First-principles data

Task: estimate the DFT-r2SCAN result for the (331) surface of Hf6Ir7Al16 (Fm-3m).
Answer: surface formation energy 2.07 J m⁻²

Q: What does DFT-r2SCAN give for the Cu₂Sc₆O (001) surface (#14)?
A: The surface formation energy is 1.61 J m⁻².

Q: What does DFT-r2SCAN give for the perovskite praseodymium gallate (120) surface?
A: The surface formation energy is 1.42 J m⁻².

Task: estimate the DFT-r2SCAN result for the (114) surface of Fe7Ga (I4/mmm).
Answer: work function φ 4.76 eV

Q: What does DFT-r2SCAN give for the GaCuHf (101̄3) surface (#194)?
A: The surface formation energy is 1.83 J m⁻².

Q: What does DFT-r2SCAN give for Zn₇Mg₁₂Ba₂ (#174)?
A: The E_form is -0.11 eV/atom.

Q: What does DFT-r2SCAN give for Ta₃₂Hf₁₆N₁₆F (#6) (treated as non-magnetic)?
A: The calculated density is 15.22 g/cm^3, the cohesive energy is 7.61 eV/atom and the total density of states (TDOS) at EF is 0.693 per eV per atom.

Task: estimate the RPBE result for the ZnCeGe₂ (105) surface (#139).
Answer: ΔE_ads of undissociated CO₂ at the RPBE level -0.71 eV